PbSn2SSe2 (space group #164), (10-10) surface plane, 3.6 Å film; DFT (PBEsol); mean distance to the nearest neighbour: 2.650 Å; distance between the film's outermost nuclei: 3.134 Å; shortest distance between two atoms: 2.560 Å
TiMo3S8 (space group #187), W(Mo) center (site 1 of 2), 1 in 12; vdW-DF-cx; calculated gap between filled and empty levels: 0.000 eV
MgAl3Si8 (space group #166); WC; calculated band gap: 0.0 eV
Hf2Ti2C3N (space group #166); PET-OMat-S (machine-learned potential); elastic constant C44: 170.7 GPa; Poisson's ratio (Hill average): 0.215